Simulation summary

DFT (LDA) run on ordered Hf₀.₂₅Zr₀.₂₅Ti₀.₅O₂ (space group Amm2, orthorhombic) (remark: doubtful) finished: harmonic average of the effective mass of holes over crystal directions = 1.134 m0
DFT-PBE run on NbIr3 (space group Pm-3m), on the lattice of ZrIr3 finished: C44 = 210.5 GPa, Poisson's ratio (Hill) = 0.217, polycrystalline longitudinal sound velocity = 5.287 km s⁻¹, v_t (polycrystal) = 3.180 km s⁻¹, elastic Debye temperature θ_D = 417.9 K